r²SCAN+rVV10 run on unsupported 5-cation-layer HfO2 (111) slab cleaved from the cubic Fm-3m phase, clean surface, symmetry-constrained (remark: not checked against measurements; keeps its phase only while its symmetry is held) finished: surface stress along the 7.13 Å cell edge (tensile positive) = 6.21 N/m, surface stress f_⊥ (perpendicular to the 7.13 Å cell edge, positive for tension) = 6.20 N/m, magnitude of the shear component of the surface stress along the 7.13 Å axis = 0.01 N/m